gas-phase dissociation GaCl3(py)⁺ → GaCl2(py) + Cl⁺, py: pyridine | ωB97M-V//ωB97X-D3(BJ) (remark: not checked against measurements) | energy change on dissociation at 0 K 7.75 eV
the gas-phase dissociation Hf(NEtMe)⁺ → Hf⁺ + NEtMe | ωB97M-V//ωB97X-D3(BJ) (remark: not checked against measurements; spin-contaminated; an atom's spin-orbit lowering may be too small) | energy change on dissociation at 0 K 4.46 eV
fragmentation of gaseous HNO⁺ to NH⁺ and a neutral O atom | ωB97M-V//ωB97X-D3(BJ) (remark: not checked against measurements; a ground state's spin is unsure) | energy change on dissociation at 0 K 8.43 eV
V + O⁺ dissociation channel of gas-phase VO⁺ | ωB97M-V//ωB97X-D3(BJ) (remark: not checked against measurements; a ground state's spin is unsure) | energy change on dissociation at 0 K 12.64 eV
Br⁻ formation from gas-phase SbClBr2⁻ by neutral loss of SbClBr | ωB97M-V//ωB97X-D3(BJ) (remark: not checked against measurements) | energy change on dissociation at 0 K 1.45 eV
fragmentation of gaseous WF3Cl⁺ to WF3⁺ and a neutral Cl atom | ωB97M-V//ωB97X-D3(BJ) (remark: not checked against measurements; a ground state's spin is unsure; spin-contaminated) | energy change on dissociation at 0 K 3.64 eV
gas-phase NH2 elimination from Sb(NH2)2⁻ yielding Sb(NH2)⁻ | ωB97M-V//ωB97X-D3(BJ) (remark: not checked against measurements) | energy change on dissociation at 0 K 2.57 eV
gas-phase dissociation Co(NH2)(chd)⁻ → Co(chd) + NH2⁻, chd: 1,3-cyclohexadiene | ωB97M-V//ωB97X-D3(BJ) (remark: not checked against measurements; a ground state's spin is unsure) | energy change on dissociation at 0 K 3.48 eV
gas-phase dissociation TiCl(OEt)⁻ → TiCl⁻ + OEt | ωB97M-V//ωB97X-D3(BJ) (remark: not checked against measurements; a structure keeps a stray imaginary mode) | energy change on dissociation at 0 K 4.52 eV
gas-phase dissociation TiCl2(NEt2)⁻ → TiCl(NEt2) + Cl⁻ | ωB97M-V//ωB97X-D3(BJ) (remark: not checked against measurements) | energy change on dissociation at 0 K 2.52 eV
O⁻ formation from gas-phase CoOI2⁻ by neutral loss of CoI2 | ωB97M-V//ωB97X-D3(BJ) (remark: not checked against measurements; unsure, as CCSD(T) disagrees) | energy change on dissociation at 0 K 4.78 eV
the gas-phase dissociation OMCTS⁺ → C7H21O4Si4 (SMILES C[Si]1O[Si](C)(C)O[Si](C)(C)O[Si](C)(C)O1) + CH3⁺, parent molecule: octamethylcyclotetrasiloxane | ωB97M-V//ωB97X-D3(BJ) (remark: not checked against measurements) | energy change on dissociation at 0 K 4.96 eV
gas-phase dissociation MeN=CH2⁺ → H2CN⁺ (rearranged) + CH3, parent molecule: N-methylmethanimine | ωB97M-V//ωB97X-D3(BJ) (remark: not checked against measurements) | energy change on dissociation at 0 K 1.48 eV
the gas-phase dissociation GaMe2(StBu)⁺ → GaMe(StBu) + CH3⁺ | ωB97M-V//ωB97X-D3(BJ) (remark: not checked against measurements) | energy change on dissociation at 0 K 4.80 eV
gas-phase dissociation GeMe2I⁻ → GeMe2⁻ + I | ωB97M-V//ωB97X-D3(BJ) (remark: not checked against measurements) | energy change on dissociation at 0 K 3.58 eV
the gas-phase dissociation Zr(SiMe3)Cl3⁺ → Zr(SiMe3)Cl2⁺ (rearranged) + Cl | ωB97M-V//ωB97X-D3(BJ) (remark: not checked against measurements) | energy change on dissociation at 0 K 3.51 eV
the gas-phase dissociation MnBr(CO)5⁺ → MnBr(CO)4 + CO⁺ | ωB97M-V//ωB97X-D3(BJ) (remark: not checked against measurements; the double hybrid and the other functionals disagree; a ground state's spin is unsure) | energy change on dissociation at 0 K 7.10 eV
removal of one neutral oxygen atom from gaseous In(O)H⁻ to leave InH⁻ | ωB97M-V//ωB97X-D3(BJ) (remark: not checked against measurements) | energy change on dissociation at 0 K 3.93 eV
the gas-phase dissociation Ti(C5Me5)⁻ → Ti⁻ + C5Me5 | ωB97M-V//ωB97X-D3(BJ) (remark: not checked against measurements; a ground state's spin is unsure) | energy change on dissociation at 0 K 3.64 eV
gas-phase dissociation AlMe(OEt)⁺ → AlMe + OEt⁺ (rearranged) | ωB97M-V//ωB97X-D3(BJ) (remark: not checked against measurements) | energy change on dissociation at 0 K 3.25 eV
Si⁻ + I dissociation channel of gas-phase SiI⁻ | ωB97M-V//ωB97X-D3(BJ) (remark: not checked against measurements) | energy change on dissociation at 0 K 3.13 eV
the gas-phase dissociation MoCl2(NCMe)2⁻ → MoCl(NCMe)2 + Cl⁻, NCMe: acetonitrile | ωB97M-V//ωB97X-D3(BJ) (remark: not checked against measurements; far from the other functionals; a ground state's spin is unsure; the ion is at best metastable) | energy change on dissociation at 0 K 1.19 eV
F⁻ formation from gas-phase CF3CHO⁻ by neutral loss of CF2CHO, parent molecule: trifluoroacetaldehyde | ωB97M-V//ωB97X-D3(BJ) (remark: not checked against measurements) | energy change on dissociation at 0 K 1.97 eV
the gas-phase dissociation FeCp2⁻ → FeCp⁻ + Cp | ωB97M-V//ωB97X-D3(BJ) (remark: not checked against measurements; the ion is at best metastable) | energy change on dissociation at 0 K 3.38 eV
the gas-phase dissociation AlCl3(NMe3)⁻ (in loosely held pieces) → AlCl3⁻ + NMe3 | ωB97M-V//ωB97X-D3(BJ) (remark: not checked against measurements) | energy change on dissociation at 0 K 0.88 eV
gas-phase dissociation i-C3F7I⁻ → CF3CICF3 + F⁻, parent molecule: heptafluoro-2-iodopropane | ωB97M-V//ωB97X-D3(BJ) (remark: not checked against measurements) | energy change on dissociation at 0 K 2.90 eV
the gas-phase dissociation GeMe3(NH2)⁺ → GeMe2(NH2) + CH3⁺ | ωB97M-V//ωB97X-D3(BJ) (remark: not checked against measurements) | energy change on dissociation at 0 K 4.64 eV
gas-phase dissociation ZnEt2(NH3)⁺ → ZnEt2⁺ + NH3 | ωB97M-V//ωB97X-D3(BJ) (remark: not checked against measurements) | energy change on dissociation at 0 K 1.30 eV
removal of one neutral chlorine atom from gaseous TaCl(OH)⁻ to leave Ta(OH)⁻ | ωB97M-V//ωB97X-D3(BJ) (remark: not checked against measurements; a ground state's spin is unsure) | energy change on dissociation at 0 K 5.82 eV
N2 loss from the weakly bound gas-phase complex Co(CO)2(NO)(N2)⁻ to give Co(CO)2(NO)⁻ | ωB97M-V//ωB97X-D3(BJ) (remark: not checked against measurements; spin-contaminated) | energy change on dissociation at 0 K 0.07 eV
Zr + F⁺ dissociation channel of gas-phase ZrF⁺ | ωB97M-V//ωB97X-D3(BJ) (remark: not checked against measurements; an atom's spin-orbit lowering may be too small) | energy change on dissociation at 0 K 17.02 eV
gas-phase dissociation Ru(chd)(CO)2⁺ → Ru(chd)(CO) + CO⁺, chd: 1,3-cyclohexadiene | ωB97M-V//ωB97X-D3(BJ) (remark: not checked against measurements) | energy change on dissociation at 0 K 9.27 eV